Simulation summary

We ran GGA-PBEsol on In4Ga3As4Sb3 in R3m and found that its ΔHf is -0.1 eV per atom.

We ran vdW-DF on the (001) face of La3NiCu3 in C2/m (14.5 Å slab) (remark: doubtful: it includes the strain energy of another functional's geometry) and found that its surface energy per unit area is 1.1 J m-2.

When the (100) face of Fe2Pd3Ni in C2/m (15.8 Å slab) is calculated with BEEF-vdW, the WF is 4.5 eV.

We ran vdW-DF on the (100) face of KIO2F2 in Pca21 (4.1 Å slab) and found that its valence band maximum below the vacuum level is 6.9 eV.

We ran GGA-PBEsol on Sb substituting for Mg in Mg6TiO8 in Fm-3m (1 in 24) and found that its substitution energy E_sub is 6.9 eV.

We ran r2SCAN+D3(BJ) on YRh2Zn2 in P4/mbm and found that its ΔHf is -0.6 eV per atom.

We ran PET-MAD-S 1.6 (machine-learned potential) on the (11-20) surface of SrGeF6 in R-3m (7.1 Å film) and found that its surface energy per unit area is 0.3 J m-2.

When the (010) face of InGa3AlP5 in Cm (7.8 Å slab) is calculated with PBEsol+D3(BJ), the conduction band minimum below the vacuum level is 4.2 eV.

When neutral interstitial Ge (Ge_i) in SrAg2GaGe in I4mm (25-atom supercell, referenced to the pure elements) is calculated with HSE (remark: doubtful: it includes the strain energy of another functional's geometry), the formation enthalpy is 1.7 eV.

We ran PET-OMat-S (machine-learned potential) on Zr3Ru2NiGa3 in P-62m and found that its ΔHf is -0.6 eV per atom.

When the (100) face of NbNi2Si2 in I4/mmm (7.2 Å slab) is calculated with LDA, the calculated E_gap is 0.0 eV.

We ran MACE-MPA-0 (machine-learned potential) on a neutral Sb antisite on the Ni site (Sb_Ni) in NiSbAs in Pmn21 (24-atom supercell, referenced to the pure elements) and found that its formation enthalpy is 2.2 eV.